[PBEsol] polar orthorhombic (Pca21) ZrO2 with Sr on 3.12% of the cation sites and compensating vacancies on 1.56% of the O sites, (111) film, -3% biaxial strain, one Zr31SrO63 SQS (remark: not checked against measurements): average clamped static dielectric constant = 25.9, out-of-plane static dielectric constant at fixed strain = 28.1, ⟨ε∞⟩ = 5.46, static k value along the long a-axis at fixed strain = 21.3, clamped static relative permittivity along b = 25.8, clamped static relative permittivity along the polar axis c = 30.7